* amorphous SiO2 with 4.1 OH per nm², reaction O-H* + Ru(chd)(CO)3 → O-Ru(CO)3(chd·H)* (Ru(chd)(CO)3 = tricarbonyl(1,3-cyclohexadiene)ruthenium) at a full inhibitor layer of bis(dimethylamino)dimethylsilane (bound by SiMe2(NMe2)2 + H* → SiC4H12N* + C2H7N; 2.1 per nm²), 1.45 nm² cell, gas at 10 Pa: transition-state theory on rev-vdW-DF2//r²SCAN+rVV10 (remark: not checked against measurements; from a constrained structure, not a true saddle; one patch of a glass that a learned potential made; the final products' energy is unknown; the slab has a lower form; with estimated vibrations) base-10 logarithm of the per-site net rate in s⁻¹ at 150 °C, assuming no competing reactions -49.3, base-10 logarithm of the per-site net rate in s⁻¹ at 250 °C, assuming no competing reactions -40.2, base-10 logarithm of the per-site net rate in s⁻¹ at 350 °C, assuming no competing reactions -34.0